Computed values

Task: estimate the r²SCAN with spin–orbit coupling result for holes in CdGaSbS (space group R3m) (remark: The undoped crystal's own electrons and holes change the coefficient by 10 μV/K or more up to 10¹⁸ per cm³ at 600 K and up to 10¹⁹ at 900 K, and the second set's often at heavier doping and lower temperature too. Those values hang on the gap, and on giving electrons and holes the same relaxation time. r2SCAN usually makes a gap too narrow. HSE06 gives these bands a gap of 0.68 eV).
Answer: peak relaxation-time-normalized power factor at room temperature 3.2 ×10¹⁰ W/(m K² s), peak relaxation-time-normalized power factor at 600 K 10 ×10¹⁰ W/(m K² s) and peak relaxation-time-normalized power factor at 900 K 21 ×10¹⁰ W/(m K² s)

Q: What does r²SCAN with spin–orbit coupling give for n-type conduction in La3YO6 (space group Ia-3)?
A: The peak relaxation-time-normalized power factor at room temperature is 3.2 ×10¹⁰ W/(m K² s), the peak relaxation-time-normalized power factor at 600 K is 8.5 ×10¹⁰ W/(m K² s) and the peak relaxation-time-normalized power factor at 900 K is 15 ×10¹⁰ W/(m K² s).

Task: estimate the HSE06 with spin–orbit coupling result for valence-band holes in SiP (space group R-3m).
Answer: peak relaxation-time-normalized power factor at room temperature 5.5 ×10¹⁰ W/(m K² s), peak relaxation-time-normalized power factor at 600 K 14 ×10¹⁰ W/(m K² s) and peak relaxation-time-normalized power factor at 900 K 24 ×10¹⁰ W/(m K² s)

Q: What does HSE06 with spin–orbit coupling give for holes in BiGa2S4 (space group P4/nnc)?
A: The peak relaxation-time-normalized power factor at room temperature is 10 ×10¹⁰ W/(m K² s), the peak relaxation-time-normalized power factor at 600 K is 17 ×10¹⁰ W/(m K² s) and the peak relaxation-time-normalized power factor at 900 K is 20 ×10¹⁰ W/(m K² s).

Task: estimate the HSE06 with spin–orbit coupling result for n-type conduction in La3BiO7 (space group Cmcm).
Answer: peak relaxation-time-normalized power factor at room temperature 3.4 ×10¹⁰ W/(m K² s), peak relaxation-time-normalized power factor at 600 K 9.1 ×10¹⁰ W/(m K² s) and peak relaxation-time-normalized power factor at 900 K 16 ×10¹⁰ W/(m K² s)

Q: What does r²SCAN with spin–orbit coupling give for electrons in CdZnTe2 (space group Cm)?
A: The peak relaxation-time-normalized power factor at room temperature is 1.2 ×10¹⁰ W/(m K² s), the peak relaxation-time-normalized power factor at 600 K is 3.3 ×10¹⁰ W/(m K² s) and the peak relaxation-time-normalized power factor at 900 K is 8.5 ×10¹⁰ W/(m K² s).

Q: What does r²SCAN with spin–orbit coupling give for valence-band holes in wurtzite AlSb (space group P6_3mc) (remark: The undoped crystal's own electrons and holes change the coefficient by 10 μV/K or more up to 10¹⁸ per cm³ at 900 K, and the second set's often at heavier doping and lower temperature too. Those values hang on the gap, and on giving electrons and holes the same relaxation time. r2SCAN usually makes a gap too narrow. HSE06 gives these bands a gap of 1.42 eV)?
A: The peak relaxation-time-normalized power factor at room temperature is 3.9 ×10¹⁰ W/(m K² s), the peak relaxation-time-normalized power factor at 600 K is 12 ×10¹⁰ W/(m K² s) and the peak relaxation-time-normalized power factor at 900 K is 23 ×10¹⁰ W/(m K² s).

Q: What does HSE06 with spin–orbit coupling give for electrons in AlTaO4 (space group Pbcn)?
A: The peak relaxation-time-normalized power factor at room temperature is 13 ×10¹⁰ W/(m K² s), the peak relaxation-time-normalized power factor at 600 K is 24 ×10¹⁰ W/(m K² s) and the peak relaxation-time-normalized power factor at 900 K is 29 ×10¹⁰ W/(m K² s).

Task: estimate the HSE06 with spin–orbit coupling result for electrons in TaSeO5 (space group P1).
Answer: peak relaxation-time-normalized power factor at room temperature 8.0 ×10¹⁰ W/(m K² s), peak relaxation-time-normalized power factor at 600 K 17 ×10¹⁰ W/(m K² s) and peak relaxation-time-normalized power factor at 900 K 22 ×10¹⁰ W/(m K² s)

Q: What does r²SCAN with spin–orbit coupling give for electrons in Ba2Nb6O15(TeO3)2 (space group C2/m)?
A: The peak relaxation-time-normalized power factor at room temperature is 23 ×10¹⁰ W/(m K² s), the peak relaxation-time-normalized power factor at 600 K is 42 ×10¹⁰ W/(m K² s) and the peak relaxation-time-normalized power factor at 900 K is 55 ×10¹⁰ W/(m K² s).

Task: estimate the HSE06 with spin–orbit coupling result for n-type conduction in Sn(NH2)2F2 (space group C2/m).
Answer: peak relaxation-time-normalized power factor at room temperature 2.8 ×10¹⁰ W/(m K² s), peak relaxation-time-normalized power factor at 600 K 7.9 ×10¹⁰ W/(m K² s) and peak relaxation-time-normalized power factor at 900 K 14 ×10¹⁰ W/(m K² s)

Task: estimate the r²SCAN with spin–orbit coupling result for n-type conduction in Cs3As5O9 (space group P31m).
Answer: peak relaxation-time-normalized power factor at room temperature 3.8 ×10¹⁰ W/(m K² s), peak relaxation-time-normalized power factor at 600 K 10 ×10¹⁰ W/(m K² s) and peak relaxation-time-normalized power factor at 900 K 16 ×10¹⁰ W/(m K² s)

Task: estimate the r²SCAN with spin–orbit coupling result for n-type conduction in Sr3La4O9 (space group Cc).
Answer: peak relaxation-time-normalized power factor at room temperature 5.5 ×10¹⁰ W/(m K² s), peak relaxation-time-normalized power factor at 600 K 11 ×10¹⁰ W/(m K² s) and peak relaxation-time-normalized power factor at 900 K 13 ×10¹⁰ W/(m K² s)

Q: What does HSE06 with spin–orbit coupling give for n-type conduction in Nb2NiRuSn2 (space group I-42d)?
A: The peak relaxation-time-normalized power factor at room temperature is 6.6 ×10¹⁰ W/(m K² s), the peak relaxation-time-normalized power factor at 600 K is 18 ×10¹⁰ W/(m K² s) and the peak relaxation-time-normalized power factor at 900 K is 33 ×10¹⁰ W/(m K² s).

Task: estimate the HSE06 with spin–orbit coupling result for electrons in GaS2 (space group P-1).
Answer: highest power factor normalised by the relaxation time at room temperature with a Seebeck coefficient of magnitude no less than 100 microvolts per K 13 ×10¹⁰ W/(m K² s)

Task: estimate the r²SCAN with spin–orbit coupling result for valence-band holes in ordered GeTe0.5S0.5 (space group P2_1/m) (remark: The undoped crystal's own electrons and holes change the coefficient by 10 μV/K or more up to 10¹⁸ per cm³ at 600 K and up to 10¹⁹ at 900 K, and the second set's often at heavier doping and lower temperature too. Those values hang on the gap, and on giving electrons and holes the same relaxation time. r2SCAN usually makes a gap too narrow. HSE06 gives these bands a gap of 0.83 eV).
Answer: peak relaxation-time-normalized power factor at room temperature 45 ×10¹⁰ W/(m K² s), peak relaxation-time-normalized power factor at 600 K 100 ×10¹⁰ W/(m K² s) and peak relaxation-time-normalized power factor at 900 K 140 ×10¹⁰ W/(m K² s)